PBEsol ΔSCF on r2SCAN+rVV10 geometries run on clean NiSi(010) (Pnma setting, b the shortest axis), surface Si atom (bonded to 4 Ni and Si, and to I of the adsorbate; 0.1 Å above the adsorbate-free surface's top heavy atom) beside reacted HI (split into I (on Si) and H (on Si)), adsorption density 0.89 nm⁻² (remark: its lab check passed, but had no case like this; the thin slab distorts; the surface is metastable, as it has a lower form; other products may be lower) finished: core-level Si 2p3/2 binding energy (from the Fermi level, calibrated to one measured line) = 99.83 eV, core-level Si 2p3/2 binding-energy shift (relative to the substrate's own line) = 0.06 eV
PBEsol ΔSCF on r2SCAN+rVV10 geometries run on bare TiSi2 (001) substrate (C54 phase), surface Si atom (bonded to Si and 3 Ti, and to O and N of the adsorbate; 0.1 Å below the adsorbate-free surface's top heavy atom) beside reacted NO (split into N (on Si and Ti) and O (on Si and Ti)), adsorption density 0.64 nm⁻² (remark: its lab check passed, but had no case like this; the thin slab distorts; the surface is metastable, as it has a lower form; other products may be lower) finished: core-level Si 2p3/2 binding energy (from the Fermi level, calibrated to one measured line) = 100.37 eV, core-level Si 2p3/2 binding-energy shift (relative to the substrate's own line) = 1.22 eV